Atomic oxygen adsorbed on the (111) surface of cubic Al (Fm-3m, #225) ((332) vicinal, no reconstruction, step B (close-packed, triangular microfacet), 13.1 Å terraces, 1 O/8.5 Å of step) was studied in RPBE on rescaled PBEsol geometries (remark: the same calculation in r2SCAN+rVV10 missed its lab check; the binding is too near zero to tell its sign), where its binding energy to the step (from its best terrace site to its best step site, positive if it gathers at steps) equals -0.02 eV, its change in the step energy per length (on moving the O from the terrace to the step) equals 2 meV/Å, its log10 of the ratio of its best step site's occupancy to its best terrace site's (dilute Boltzmann estimate at 25 °C) equals -0.3, its log10 of the ratio of its best step site's occupancy to its best terrace site's (dilute Boltzmann estimate at 200 °C) equals -0.2 and its log10 of the ratio of its best step site's occupancy to its best terrace site's (dilute Boltzmann estimate at 400 °C) equals -0.1. Within r²SCAN, K in solid solution in cubic AlNi (Pm-3m, #221) (element-rich limits at μi = μi(pure element) or where a vacancy formation energy reaches zero, other compounds neglected) (remark: this method missed its lab check; may not be converged with the cell's size; this route is in doubt) is found to have an equilibrium activation energy of diffusion by Ni vacancies, from its most stable site (Ni-rich) of 5.63 eV and an equilibrium activation energy of diffusion by Ni vacancies, from its most stable site (Al-rich) of 2.59 eV. Within dielectric-dependent r2SCAN hybrid on r2SCAN geometries, Fe_In substitutional defect at a 90° Shockley partial with In core in cubic InP (F-43m, #216) (Burgers vector 1/6⟨112⟩, line along ⟨110⟩, glide plane (111), core structure: glide set, with the double-period reconstruction, one defect per 16.7 Å of line) (remark: the same calculation in r2SCAN missed its lab check in Si; includes the potential of a charged line, which depends on the cell) is found to have a binding energy to the dislocation (positive if they attract, Fermi level 64% of the way up the gap, charge +1 at the core and -1 in the bulk) of 0.46 eV. Within BEEF-vdW on rev-vdW-DF2 geometries, an ordered monolayer of the thiol C8H18S (R-SH → RS* + ½ H2, R = octyl) on bare CoSi2(111), ending in a Si-Co-Si trilayer (remark: this kind of calculation missed its lab check) is found to have a packing density with the lowest energy per molecule (out of 3.28, 4.1 and 5.47) of 3.28 molecules/nm². outward O diffusion at TiSi(210) (Si/Ti termination) (axes b < c < a, the most weakly bound atom of an adsorbed layer of 10.3 O atoms/nm² (10 per cell), with the others left on the surface, from its most stable site 2.15 to 4.3 Å deep to that up to 2.15 Å deep) was studied in r2SCAN+rVV10 on rescaled rev-vdW-DF2 geometries (remark: not checked against measurements), where its overall barrier (without zero-point energy) equals 0.57 eV. beryllium- and titanium-codoped wurtzite AlN, with 12.5% and 12.5% of cation sites occupied, respectively (zero external stress, single Al36Be6Ti6N48 SQS cell, concerted ferroelectric switching via layered hexagonal geometry) was studied in r2SCAN+rVV10 (remark: this method missed its lab check; real films switch at far lower fields), where its intrinsic coercive field from the path's steepest slope (forward) equals 18.5 MV/cm and its intrinsic coercive field from the path's steepest slope (backward) equals 19.1 MV/cm. An In atom (bonded to 5 O; 3.91 Å from the defect) at an O vacancy holding one H (charge +1; as H on metal; the missing O was bonded to 3 Ga; nearest metals Ga at 1.8 Å, Ga at 2.0 Å, Ga at 2.5 Å, Ga at 3.4 Å and In at 3.6 Å) in amorphous In-Ga-Zn-O (In:Ga:Zn = 1:4:1) was studied in HSE06 on r2SCAN geometries (remark: such values missed their lab check, which had only other elements; a learned potential made the glass), where its quadrupole coupling C_Q of ¹¹⁵In equals 135 MHz. Within HSE06 on r2SCAN geometries, Si-site Sc impurity at the basal 90° Shockley partial dislocation with C core in hexagonal SiC (P6_3mc, #186) (4H polytype, Burgers vector 1/3⟨1-100⟩, line along ⟨11-20⟩, glide plane (0001), core structure: glide set, with the single-period reconstruction, one defect per 12.3 Å of line) (remark: not checked against measurements) is found to have a most stable charge state (at the core, Fermi level at mid-gap) of -1 e, a most stable charge state (in the bulk, Fermi level at mid-gap) of -1 e, a transition level above the bulk valence band (0/-1, at the core) of 1.30 eV and a transition level above the bulk valence band (0/-1, in the bulk) of 0.38 eV. Within rev-vdW-DF2, HI adsorbed on Si-terminated Mo3Si(110) precovered with 5.9 I per nm² (supercell area of 1.35 nm²) (remark: this method missed its lab check on clean surfaces) is found to have an adsorption energy (negative if bound) of -0.21 eV. Within PBEsol ΔSCF on r2SCAN+rVV10 geometries, a Cl atom (in Cl2P; bonded to P; one of 2 alike) of reacted PCl3 (split into Cl2P (on Ge) and Cl (on Ge)) on clean Ge(100)-p(2×2) with buckled dimers (adsorbed at a surface density of 0.78 × 10¹⁴ per cm²) (remark: its lab check passed, but had no case like this; other products may be lower; less sure, as electrons probably drifted into a level that the hole pulls down) is found to have a core-level Cl 2p3/2 binding energy (from the vacuum level of the adsorbate-free surface, calibrated to one measured line) of 204.12 eV. Within r²SCAN, Li diffusion via vacancies in cubic AlSc (Pm-3m, #221) (substitutional on the Al site, paired with V_Al) is found to have a Bader charge of Li (at the transition state) of 0.82 e, a magnetic moment of Li (at the transition state) of 0 μB, a relaxation volume (at the transition state) of 10.9 Å³, a shortest Li-Sc distance (at the transition state) of 2.86 Å and a shortest Li-Al distance (at the transition state) of 3.16 Å. Within HSE06 ΔSCF, an added N atom (bonded to 1 C at 1.62 Å and 3 Si at 1.90 to 1.96 Å; 0.1 Å into the 4H-SiC from the interface at the Si face (0001) of 4H-SiC) at a C dangling bond (backed by three Si, a C adatom over a second-layer C) with N in place of the C (charge +2; 0.1 Å into the 4H-SiC from the interface at the Si face (0001) of 4H-SiC) in a stack of SiO2 on the polar faces of 4H-SiC (remark: atoms' shifts narrowly missed their lab check; one small model of the interface) is found to have a core-level N 1s binding energy (from the valence band maximum of 4H-SiC, calibrated to one measured line) of 399.21 eV. The band of the rock of CH3 bonded to N (mixed with the bend of OH bonded to two Al; antisymmetric N-C stretch of CH3 bonded to N; the 2nd highest in wavenumber of 3 such; 2 modes per cell) at the reacting site after the step O-H* + SiMe2(NMe2)2 → O-SiMe2(NMe2)* + HNMe2 on hydroxylated α-Al2O3(0001), with 15.3 bridging OH per nm² (1.4 nm² cell) was studied in GGA-PBEsol (remark: such values missed their lab check in r2SCAN+rVV10; the product may have lower forms), where its harmonic wavenumber (intensity-weighted mean) equals 1156 cm-1. Within HISS + one-dimensional multiphonon theory with HSE06 coupling, P_Si–P_Si in beta-Si3N4 (total magnetic moment 1 μB for q = +1 and 0 μB for q = 0, metastable configuration at q = 0) (remark: one charge is never the lowest (negative U); other routes probably dominate; depends on where the coupling is taken; such values missed their lab check badly, and real capture can be far faster) is found to have a direct multiphonon capture cross-section at 300 K (electron capture at charge +1) of 4.3e-17 cm². Within HSE06 on r2SCAN geometries, an O atom (bonded to 2 In and 2 Zn at 2.00 to 2.32 Å) in amorphous In-Ga-Zn-O (In:Ga:Zn = 1:3:6) (sample 6, generated by quenching, no defect introduced) (remark: such values missed their lab check; a learned potential made the glass) is found to have a quadrupole coupling C_Q of ¹⁷O of -3.06 MHz. HfO2:(Y,V) in the polar Pca2₁ phase, on 3.12% and 3.12% of cation sites respectively (stress-free, one Hf30YVO64 SQS, homogeneous ferroelectric reversal, oxygen shifting across the cation planes via the Pbcm phase) was studied in r2SCAN+rVV10 (remark: this method missed its lab check; real films switch at far lower fields), where its intrinsic coercive field from the path's steepest slope (forward) equals 16.7 MV/cm and its intrinsic coercive field from the path's steepest slope (backward) equals 15.9 MV/cm. Cu replacing Al at the coherent twin interface with (111) twin plane in cubic ScAl3 (Pm-3m, #221) (mirror-related twin domains) was studied in r2SCAN (VASP) (remark: not checked against measurements; no larger than its uncertainty), where its change in the fault energy per 1% of sites (of the Al sites, estimated for a dilute random solution) equals 0.2 mJ/m². Within HSE06 + one-dimensional multiphonon theory, Vac_N–B_Al in wurtzite AlN (P6_3mc, #186) (spin magnetic moments of 0 and 1 μB in charge states +3 and +2, respectively) (remark: the repulsion is overstated; such values missed their lab check badly, and real capture can be far faster) is found to have a direct multiphonon capture cross-section at 300 K (hole capture at charge +2) of 1.6e-21 cm², a direct multiphonon capture cross-section at 150 K (hole capture at charge +2) of 4.2e-23 cm², a direct multiphonon capture cross-section at 450 K (hole capture at charge +2) of 8e-21 cm², a direct multiphonon capture coefficient at 300 K (hole capture at charge +2) of 1.5e-14 cm³/s and an activation energy of the capture cross-section near 300 K (hole capture at charge +2) of 0.11 eV. RuSi (Pm-3m) (in tension along [221], other stresses relaxed) was studied in r²SCAN, where its lowest phonon frequency (over a small supercell's wavevectors without the translations, negative if imaginary, at 5% tensile strain) equals 2.91 THz. Within r2SCAN+rVV10, a slab model of the orthorhombic Pca21 HfO2 (100) surface (free-standing, 6 cation layers) (c-axis polarization, NH-for-O substitution on both sides of the slab (2 per side, cell area 25 Å²)) (remark: not checked against measurements; the bare film is only metastable; sensitive to the arrangement of H) is found to have a change in ionisation energy from the bare film (from the bulk band edge, mean of both faces) of -2.13 eV. A C atom (bonded to 3 H and N; C-N 1.45 Å) of intact adsorbed Mo(NMe2)4 on clean Mo(110) (adsorbed at a surface density of 0.89 × 10¹⁴ per cm²) was studied in PBEsol ΔSCF on r2SCAN+rVV10 geometries (remark: not checked against measurements; partly dissociated, with a bond stretched by over 18%; the hole is probably overscreened in this small cell; a charge-transfer final state, so the main line may lie higher), where its core-level C 1s binding-energy shift (relative to C bonded to 3 H and N in gaseous Mo(NMe2)4, after adding the adsorbate-free surface's work function) equals 0.52 eV. Within harmonic transition-state theory on r2SCAN+rVV10//rev-vdW-DF2, the reaction Ir(C2H4)2(Cp)* + O* → Ir(C2H4)2* + cyclo[CH(O)CHCHCHCH]* on Ir(100) (remark: the same calculation in rev-vdW-DF2 missed its lab check on barriers; the path may rise further; a lower minimum lies just before the saddle; only an estimate, as no saddle converged) is found to have a log10 of the forward rate constant in s⁻¹ (200 °C, per site at unit coverages) of 9.0, a log10 of the forward rate constant in s⁻¹ (300 °C, per site at unit coverages) of 9.5 and a log10 of the forward rate constant in s⁻¹ (400 °C, per site at unit coverages) of 9.8. an O vacancy near the interface of SiO2 on Si-strained Si0.75Ge0.25(110) (d = 4.3 Å from interface 1 into a-SiO2, local coordination 2 × Si) was studied in HSE (remark: one site in one model; one charge is only metastable; this method missed its lab check), where its transition level above valence band of amorphous SiO2 (+2/0) equals 2.22 eV, its transition level below conduction band of amorphous SiO2 (+2/0) equals 5.26 eV, its transition level above valence band of Si0.75Ge0.25 (+1/0) equals -2.66 eV, its transition level below conduction band of Si0.75Ge0.25 (+1/0) equals 3.56 eV, its transition level above valence band of amorphous SiO2 (+1/0) equals 1.16 eV and its transition level below conduction band of amorphous SiO2 (+1/0) equals 6.32 eV. A Si atom (bonded to 2 H and 2 N) of intact adsorbed SiH2(NEt2)2 on dehydrated amorphous SiO2 with strained, exposed Si sites and 1.4 free OH/nm² (adsorbed at a surface density of 0.69 × 10¹⁴ per cm²) was studied in PBEsol ΔSCF on r2SCAN+rVV10 geometries (remark: not checked against measurements; one small patch, and a learned potential made the glass; the surface is metastable, as it has a lower form; at best metastable, as a reacted form is lower), where its core-level Si 2p3/2 binding-energy shift (relative to Si bonded to 2 H and 2 N in gaseous SiH2(NEt2)2) equals 1.30 eV. Within LAK on r2SCAN geometries, the F-43m AlAs host with magnesium incorporated at 3.12% of the aluminum lattice positions (6.8×10²⁰ cm⁻³) (periodic charge-neutral doping, pristine r2SCAN lattice constants, SOC not included) (remark: not checked against measurements) is found to have a band velocity relative to the undoped band's (corrected for the array's band folding, at the Fermi surface) of 0.95, a spectral weight kept by the unfolded band (at the Fermi surface) of 83 %, a share of the band on Mg (at the Fermi surface) of 1.2 % and a share of the band on the replaced atom before doping (at the Fermi surface) of 0.6 %. A Ca_Ga center in α-GaN (charge +1, spin 1, about Cs symmetry, nucleus: Ga with 4 N at 1.94 to 1.95 Å, 4.68 Å from the atom with the most spin, mean of 2 alike) was studied in DD-PBE0 on HSE06 geometries, where its net spin on the atom (in its Voronoi cell) equals 0.003 electrons. Within r2SCAN+rVV10//rev-vdW-DF2, the reaction Ru(Me-amd)2(CO)2* → Ru(Me-amd)2(CO)* + CO* on Ru(0001) precovered with 4.4 C2H5 per nm² (1.59 nm² cell, Me-amd: N,N'-dimethylacetamidinate) (remark: the same calculation in rev-vdW-DF2 missed its lab check on clean surfaces' barriers; the barrier may be too high, as the path starts above the reactants' lowest state; the layer rearranges into a higher form than its reference, and a lower one may exist; the search may have missed a lower arrangement of the layer; the clean surface was searched harder than the layer; it binds differently on the clean surface) is found to have an energy of the transition state less that on the clean surface, both relative to the gas of 3.24 eV. Within LC-ωPBE-D3(BJ)/SMD//B3LYP-D4, the aqueous oxidation of the Al-P bond of Al(OH)2(H2O)-PH2 (a cluster model of AlP) by H2O2 (3 further explicit waters, etchant at 1 mol/L, multistep oxidation) (remark: this method missed its lab check; includes the metal's uptake of water; the metal may hold too few waters) is found to have a Gibbs energy of the third intermediate relative to the separated reactants (with the bond whole and a new group other than water on the metal, 25 °C) of -42.5 kJ/mol, a Gibbs energy of the fourth transition state relative to the separated reactants (P-O forms, Al-P breaks, O-O breaks and H transfer, 25 °C) of 53.3 kJ/mol and a Gibbs energy of the product complex relative to the separated reactants (25 °C) of -421.6 kJ/mol. Within HSE06 on r2SCAN+rVV10 geometries, polar orthorhombic (Pca21) HfO2 with La on 9.38% of the cation sites and V on 9.38% of the cation sites (stress-free, one quasi-random Hf26La3V3O64 cell) (remark: not checked against measurements; the polar phase is strongly distorted) is found to have a computed band gap (counting any defect levels) of 3.45 eV. Within DD-PBE0 on HSE06 geometries, N_O–Ga_Zn in wurtzite ZnO (charge +1, spin 1/2, about Cs symmetry, nucleus: Zn with 3 O at 1.93 to 1.94 Å and 1 N at 2.15 Å, 2.15 Å from the atom with the most spin) (remark: the isotropic part lacks core polarization) is found to have an isotropic ⁶⁷Zn hyperfine coupling a of -26.7 MHz and an axial ⁶⁷Zn hyperfine coupling b (A∥ = a + 2b) of 8.98 MHz. Within DFT-LDA, the tetragonal polymorph of HfO2 (P42/nmc) with 9.38% of its cation sites taken by Sc and 9.38% by V (stress-free, Hf26Sc3V3O64 SQS supercell, one configuration) (remark: the same calculation in r2SCAN+rVV10 missed its lab check; the tetragonal cell is distorted, and is tetragonal only on average) is found to have an energy relative to the polar Pca21 phase of -0.8 meV per formula unit. Within r²SCAN, a Ga dangling bond with three N back-bonds plus an added H atom near the interface between SiO2 and GaN(1-100) (GaN side of interface 2, d = 0.7 Å) (remark: one site in one model; a lower structure may be missing; a form with H as a separate proton is probably lower; not checked against measurements) is found to have a binding energy (positive if bound) relative to a free H atom (charge 0 before and after) of 3.32 eV and a binding energy (positive if bound) relative to a free H atom (Fermi level at the VBM of GaN) of 1.08 eV.